Simulation summary

When CdSbAs (No. 24) (temperature: 600, bands: hse06, carriers: holes, doping: 19) is calculated with AMSET without the carriers' screening of phonons (r2SCAN's bands fitted to HSE06's, with spin-orbit coupling), the AMSET thermopower at 600 K for 10¹⁹ cm⁻³ hole doping is 265 uV/K, the maximum p-type power factor at 600 K from AMSET is 17.8 μW/(cm K²), the (S²σ)_max for hole doping along the highest-PF axis (AMSET, T = 600 K) is 21.3 μW/(cm K²), the p-type power factor anisotropy at 600 K (AMSET, best-axis peak over worst-axis value at the same doping) is 1.3 and the p-type zT_max at 600 K for an assumed κ_lat is 0.47.
When ThBiNSe2 (No. 129) (temperature: 600, bands: hse06, carriers: holes, doping: 19) is calculated with AMSET without the carriers' screening of phonons (r2SCAN's bands fitted to HSE06's, with spin-orbit coupling), the AMSET thermopower at 600 K for 10¹⁹ cm⁻³ hole doping is 48 uV/K, the maximum p-type power factor at 600 K from AMSET is 16.5 μW/(cm K²), the (S²σ)_max for hole doping along the highest-PF axis (AMSET, T = 600 K) is 24.7 μW/(cm K²), the p-type power factor anisotropy at 600 K (AMSET, best-axis peak over worst-axis value at the same doping) is 124.5 and the p-type zT_max at 600 K for an assumed κ_lat is 0.65.
We ran AMSET without the carriers' screening of phonons (r2SCAN's bands fitted to HSE06's, with spin-orbit coupling) on the silver copper oxide AgCu3O2 (No. 64) (temperature: 600, bands: hse06, carriers: holes, doping: 19) and found that its AMSET thermopower at 600 K for 10¹⁹ cm⁻³ hole doping is 407 uV/K, its maximum p-type power factor at 600 K from AMSET is 7.8 μW/(cm K²), its (S²σ)_max for hole doping along the highest-PF axis (AMSET, T = 600 K) is 9.3 μW/(cm K²), its p-type power factor anisotropy at 600 K (AMSET, best-axis peak over worst-axis value at the same doping) is 1.3 and its p-type zT_max at 600 K for an assumed κ_lat is 0.28.
We ran AMSET without the carriers' screening of phonons (r2SCAN's bands fitted to HSE06's, with spin-orbit coupling) on the lanthanum gold antimonide La3Au3Sb4 (No. 220) (temperature: 600, bands: hse06, carriers: holes, doping: 19) and found that its AMSET thermopower at 600 K for 10¹⁹ cm⁻³ hole doping is 473 uV/K, its maximum p-type power factor at 600 K from AMSET is 48.4 μW/(cm K²), its (S²σ)_max for hole doping along the highest-PF axis (AMSET, T = 600 K) is 48.4 μW/(cm K²), its p-type power factor anisotropy at 600 K (AMSET, best-axis peak over worst-axis value at the same doping) is 1.0 and its p-type zT_max at 600 K for an assumed κ_lat is 1.56.